{"formula": "Mo(110) with half a monolayer of O adsorbed at three-fold hollows in a (2×1) pattern", "case": "C atom (in C13H17HfO; bonded to 3 H and C; 4.8 Å above the adsorbate-free surface's top heavy atom) of reacted Hf(MeCp)2Me(OMe) (split into C13H17HfO (on Mo and O) and CH3 (on Mo)), adsorption density 0.55 nm⁻²", "xc": "r2SCAN ΔSCF on r2SCAN+rVV10 geometries", "remark": "not checked against measurements; other products may be lower; the hole is probably overscreened in this small cell; a charge-transfer final state, so the main line may lie higher", "core-level C 1s binding-energy shift (relative to C bonded to 3 H and C in gaseous Hf(MeCp)2Me(OMe), after adding the adsorbate-free surface's work function) [eV]": 0.55, "final-state (screening) part of the C 1s shift (relative to C bonded to 3 H and C in gaseous Hf(MeCp)2Me(OMe), after adding the adsorbate-free surface's work function) [eV]": -1.14}
{"formula": "polar Pca2₁ HfO2 with anion-site N at 3.12% and charge-compensating O vacancies at 1.56% of the O sites", "case": "Hf32O61N2 supercell of a (111) film at +2% biaxial strain, uniform switching path through the tetragonal structure", "xc": "HSE06 on r2SCAN+rVV10 geometries", "remark": "not checked against measurements; the tetragonal structure is distorted", "polarization switching barrier [meV per formula unit]": 47.5}
{"formula": "GaN(10-10) surface with one NH2 on every surface Ga atom and one H on every surface N atom", "case": "etch step *Ga + *NH + HF(g) + H2O(g) → *Ga-F + *NH-H + H2O(g) (HF splitting its H-F bond over Ga and NH, with H2O as the proton's relay), simulation cell of 0.99 nm²", "xc": "r2SCAN+rVV10", "remark": "not checked against measurements; a better way to the gas may need less", "desorption energy E_des of the volatile product [eV]": 0.93}
{"formula": "regular Ge-Ge bond with added 2 H near the interface of nitrided GeO2 on Ge(001)", "case": "1.1 Å from interface 2 on the Ge side", "xc": "DFT-HSE06", "remark": "one site in one model; the passivant doesn't stay bonded at the defect; its depth differs with its charge; not checked against measurements", "binding energy (positive if bound) relative to 2 separate atoms of interstitial H 7.2 Å into the Ge (Fermi level at the VBM of Ge) [eV]": 2.23}
{"formula": "the reaction Sc(acac)3* → Sc(acac)2* + acac* on Al/Sc-terminated Al3Sc(111) precovered with 2.5 CH3CH(CH2)CH3 per nm²", "case": "2.03 nm² cell, acac: acetylacetonate", "xc": "harmonic transition-state theory on RPBE//rev-vdW-DF2", "remark": "the layer rearranges into a higher form than its reference, and a lower one may exist; no saddle, and the path may rise further; may be too fast, as any rise to the separated fragments isn't counted; the reactant is unbound in this method, so this means little", "base-10 logarithm of the forward reaction rate constant in s⁻¹ at 200 °C": -5.2, "base-10 logarithm of the forward reaction rate constant in s⁻¹ at 300 °C": -1.9, "base-10 logarithm of the forward reaction rate constant in s⁻¹ at 400 °C": 0.4}
{"formula": "HF attack on a Ga(NH2)2(NH3)-NHGa(NH2)2(NH3) cluster representing GaN with Ga–N bond rupture in aqueous medium", "case": "3 additional explicit water molecules, 1 M etchant, pathway in which the metal first binds the incoming group", "xc": "LC-ωPBE-D3(BJ)/SMD//B3LYP-D4", "remark": "this method missed its lab check; the metal has fewer neighbors than in many solids, so may react far more easily than its film; the metal may hold too few waters; ωB97M-V's barriers on metals are below measured ones; forms with a further bridge, which can be much lower, were left out", "Gibbs free energy barrier at 25 °C (largest rise from the reactants or any preceding minimum) [kJ/mol]": 70.5, "log10 of the Eyring rate constant per bond (s⁻¹) at 25 °C and 1 M etchant": 0.4}
{"formula": "gaseous Pt(MeCp)HMe2", "case": "name: hydridodimethyl(methylcyclopentadienyl)platinum", "xc": "binary-encounter-Bethe (BEB) theory on G0W0 levels//ωB97X-D3(BJ)", "remark": "not checked against measurements", "maximum total electron-impact ionization cross section [Å²]": 29.7, "electron energy at the ionization cross section maximum [eV]": 71}
{"formula": "OH/H-terminated Si0.5Ge0.5(100) (OH on dimer Si, H on dimer Ge, on alternate sides of the row)", "case": "etch step (*GeH)(*Si)2Si(OH) + HCl(g) → (*GeH)(*Si)SiCl(OH) + *SiH (HCl breaking the Si-Si back bond), initial-state d(Si–O) = 1.66 Å, d(Si–Si) = 2.35, 2.37 Å, d(Si–Ge) = 2.47 Å, 1.22 nm² surface cell", "xc": "HSE06-D3(BJ)//r2SCAN+rVV10", "remark": "r2SCAN+rVV10 missed its lab check on barriers; a lower path may exist; one random arrangement of the alloy", "barrier height measured from the adsorbed state [eV]": 1.61, "ETS relative to the separated reactants [eV]": 1.11, "activation energy of the reverse reaction [eV]": 1.70}
{"formula": "hydroxylated (0001) surface of α-Al2O3 with a bridging OH density of 15.3 nm⁻²", "case": "C atom (bonded to 3 H and C; one of 3 alike) of intact adsorbed Ta(NtBu)(NMe2)3, adsorption density 0.73 nm⁻²", "xc": "r2SCAN ΔSCF on r2SCAN+rVV10 geometries", "remark": "not checked against measurements", "core-level C 1s binding-energy shift (relative to C bonded to 3 H and C in gaseous Ta(NtBu)(NMe2)3) [eV]": -0.94, "initial-state part of the C 1s shift (relative to C bonded to 3 H and C in gaseous Ta(NtBu)(NMe2)3) [eV]": -0.26, "final-state (screening) part of the C 1s shift (relative to C bonded to 3 H and C in gaseous Ta(NtBu)(NMe2)3) [eV]": -0.68}
{"formula": "amorphous InGaZnO_x (In/Ga/Zn molar ratio 2/1/3)", "case": "Ga atom (bonded to 4 O; 2.45 Å from the defect) at an O vacancy holding one H (charge -1; as H on metal; the missing O was bonded to 2 In and 1 Ga; nearest metals In at 1.9 Å, Ga at 1.9 Å, In at 2.4 Å, Zn at 2.6 Å and Zn at 3.3 Å)", "xc": "DFT-r2SCAN", "remark": "not checked against measurements; a learned potential made the glass; it may ionize in a larger cell; metals trap two of the electrons, and in HSE06 such forms are almost never as stable as charge +1; without the cell's charged background, about 0.2 eV higher per unit of positive charge; with the core hole its sign may differ", "initial-state Ga 1s binding energy relative to the average for gallium in the defect-free film [eV]": 0.02, "Ga 1s binding energy shift without final-state effects, relative to the same atom in the absence of the defect [eV]": -0.10}
{"formula": "gaseous Ir(NMe2)2", "case": "name: bis(dimethylamido)iridium", "xc": "G0W0@ωB97X-D3(BJ)//ωB97X-D3(BJ)", "remark": "not checked against measurements", "vertical ionization energy from occupied level 1 (counted from the HOMO, degenerate levels as one) [eV]": 7.4, "vertical ionization energy from occupied level 2 (counted from the HOMO, degenerate levels as one) [eV]": 7.8, "vertical ionization energy from occupied level 3 (counted from the HOMO, degenerate levels as one) [eV]": 7.9, "vertical ionization energy from occupied level 4 (counted from the HOMO, degenerate levels as one) [eV]": 8.2, "vertical ionization energy from occupied level 5 (counted from the HOMO, degenerate levels as one) [eV]": 8.4, "vertical ionization energy from occupied level 6 (counted from the HOMO, degenerate levels as one) [eV]": 9.0}
{"formula": "amorphous InGaZnO_x (In/Ga/Zn molar ratio 3/1/2)", "case": "Ga atom (bonded to 4 O; 3.78 Å from the defect) at interstitial H (charge +1; as a hydroxyl; nearest metals Zn at 2.4 Å, Zn at 2.5 Å, Zn at 2.7 Å, Zn at 2.8 Å and Ga at 3.1 Å)", "xc": "HSE06 on r2SCAN geometries", "remark": "such values missed their lab check; a learned potential made the glass; the sign means little, as η is near 1", "⁷¹Ga quadrupole coupling constant (C_Q) [MHz]": -13.3}
{"formula": "dissociation of adsorbed H2 into 2 H adatoms on Ir(111) at a Cp coverage of 2.5 nm⁻²", "case": "in-plane cell area 1.61 nm²", "xc": "RPBE//rev-vdW-DF2", "remark": "the saddle is mainly another motion than the bond's breaking; the clean surface's cell may differ in width; the clean surface's value is doubtful", "transition-state destabilization relative to the clean surface, both energies referenced to the gas (positive = less stable) [eV]": 0.20}
{"formula": "gas-phase abstraction Rh(EtCp)(cod) + H → Rh(cyclo[CH2CH2CHCHCH2CHCHCH])(EtCp) + H2", "case": "cod: 1,5-cyclooctadiene", "xc": "PBE0-D3(BJ)//ωB97X-D3(BJ)", "remark": "the same calculation in ωB97M-V missed its lab check on transition metals' reaction enthalpies", "ΔrH(298 K) [kJ/mol]": -58.7}
{"formula": "shorted FeCAP made of (001)-oriented Pca21 HfO2 and Pt(110) electrodes", "case": "8 cation planes thick, fcc Pt strained to fit the film, abrupt single-domain model, polarization counted from cubic fluorite, polarized from bottom to top, with one O moved from the film's outermost layer into the electrode at the top interface, one per 79 Å², neutral cell", "xc": "PBEsol with a finer k-mesh on r2SCAN+rVV10 geometries", "remark": "the same calculation in r2SCAN+rVV10 missed its lab check; the electrode is strained by up to 6.2%; an electrode reconstructed; the defect may be spread over several sites", "E(O moved into electrode) − E(O on its original site) [eV]": 3.71}
{"formula": "second transition state in the aqueous oxidation of the Si-P bond of SiH2(OH)-PH2 (a cluster model of phosphorus-doped silicon) by H2O2 with HF", "case": "3 further explicit waters, etchant at 1 mol/L, its parts already together, multistep oxidation; at this point: P-O forms, Si-P breaks, O-O breaks and 3 H transfers", "xc": "ωB97M-V/SMD//B3LYP-D4", "Si–P(leaving group) Wiberg bond index": 0.69, "central Si atomic charge (IAO) [e]": 1.09, "charge of the departing P atom in the intrinsic atomic orbital basis [e]": -0.21}